{"compound": "Al3B5N8", "space_group": "P3m1", "method": "r2SCAN+D3(BJ)", "lattice constant a [Å]": 2.624, "lattice constant c [Å]": 27.13, "density [g/cm³]": 2.536, "mean distance to the nearest neighbour [Å]": 1.624}
{"compound": "Ge3SiO8", "space_group": "R-3", "system": "-1.2% (0001) biaxial strain", "method": "PBEsol", "lattice constant a [Å]": 6.459, "lattice constant c [Å]": 8.229, "density [g/cm³]": 6.265, "mean distance to the nearest neighbour [Å]": 1.836, "shortest distance from O to its first shell of neighbours [Å]": 1.811, "longest distance from O to its first shell of neighbours [Å]": 1.947}
{"compound": "Sn2SSe", "space_group": "Pmn21", "system": "+2% biaxial strain in the (010) plane", "method": "rev-vdW-DF2", "lattice constant a [Å]": 4.193, "lattice constant b [Å]": 11.40, "lattice constant c [Å]": 4.503, "density [g/cm³]": 5.377, "mean distance to the nearest neighbour [Å]": 2.711, "shortest distance from Sn to its first shell of neighbours [Å]": 2.639}
{"compound": "CoRbCs2F5", "space_group": "P4/mbm", "method": "PBE+U", "lattice constant a [Å]": 7.904, "lattice constant c [Å]": 6.765}